Simulation summary

SnZrO4 (I4_1/amd), (001) surface, film 3.4 angstroms in thickness | PBE0@PBE | VBM depth below vacuum: 7.38 eV
Ga2PtZr6 (P-62m), neutral zirconium vacancy (14-fold site), 27-atom cell, μi = μi(pure element) | PBE | defect formation enthalpy ΔHf: 2.54 eV
Sn2ZnMgO6 (R3) | PBE | K0: 143 GPa
MgCdZnTe3 (P3m1), (11-20) surface, 4.5 Å film | PBEsol+D3 | conduction band minimum below the vacuum level: 3.14 eV
W4Se5Te3 (Pm), vanadium at the tungsten position (site 2 of 4), 1 out of 8 | rVV10 | energy of substitution: -0.48 eV
SnHfO4 (Pmma) | r2SCAN | formation energy: -2.58 eV per atom
Ag2MgSiS4 (I-4), neutral silicon-on-sulfur antisite defect, periodic cell with 32 atoms | PBEsol | average outward displacement of the defect's nearest neighbors: 0.056 Å | largest atomic shift in the host crystal: 0.188 Å
BPS4 (I222), neutral boron vacancy, +2.4% biaxial (001) strain, 36-atom supercell, elemental reference states | LDA (remark: doubtful: it includes the strain energy of another functional's geometry) | defect formation enthalpy ΔHf: 3.88 eV
NiPtGe2 (Pmn2_1), (100) surface, film 3.6 angstroms in thickness | vdW-DF-cx | WF: 5.03 eV
ZnMgO2 (Amm2), neutral oxygen vacancy (site 1 of 6), periodic cell with 24 atoms | PBE | average outward displacement of the defect's nearest neighbors: -0.062 Å | largest atomic shift in the host crystal: 0.428 Å
NdGaO3 (R-3c) | PBEsol | formation energy: -2.71 eV per atom
VTaS5 (Pmm2), 2D sheet, 1L | PBE+D3(BJ) | N(E) within ~0.2 eV of EF: 0.251 states/eV per atom
Hf2Ag (I4/mmm), Sc substituting for Hf, 25% Sc | LAK | N(E) within ~0.4 eV of EF: 0.583 states/eV per atom
FeCrTe2 (P-3m1), (10-10) surface, film 10.4 angstroms in thickness | PBEsol | largest local spin magnetic moment μ_spin: 2.932 Bohr magnetons
W2GeSi3 (Cmmm), neutral germanium-on-silicon antisite defect (next to 1 Ge, 4 Si and 5 W), 24-atom cell, μi = μi(pure element) | r2SCAN+D3(BJ)+SOC (remark: doubtful: it includes the strain energy of another functional's geometry) | defect formation enthalpy ΔHf: 0.71 eV
Hf4N3 (I4/mmm), (100) surface, film 4.5 angstroms in thickness | PBEsol | N(E) within ~0.2 eV of EF: 0.374 states/eV per atom
Nb2SbO7F (Amm2) | PBE | Nb–neighbour distance averaged over the 6 closest atoms: 2.014 Å
SnSi7 (P-43m), P substituting for Si (next to 4 Si), 1 in 28 | PW91 (remark: doubtful: it includes the strain energy of another functional's geometry) | energy of substitution: 0.39 eV
Zn2AsBr (R3m) | HSE06 | calculated Eg (direct): 0.282 eV
Sn2PbSSe2 (P-3m1), (10-10) surface, film 14.5 angstroms in thickness | PET-OMat-S (machine-learned potential) | specific surface energy: 0.24 J/m2
Al4CuRh (I422), zinc at the aluminum position, 1 out of 16 | vdW-DF2 (remark: doubtful: it includes the strain energy of another functional's geometry) | energy of substitution: 0.36 eV
TiHfC (Cmmm), (010) surface, film 11.5 angstroms in thickness | PBEsol | specific surface energy: 2.70 J/m2
TaVC2 (P4/mmm), neutral vanadium vacancy, 32-atom cell, μi = μi(pure element) | PBEsol (remark: doubtful: it includes the strain energy of another functional's geometry) | defect formation enthalpy ΔHf: 4.35 eV
NbZrHfN3 (Imm2), neutral niobium vacancy, periodic cell with 30 atoms | r2SCAN | N(E) within ~0.4 eV of EF: 0.268 states/eV per atom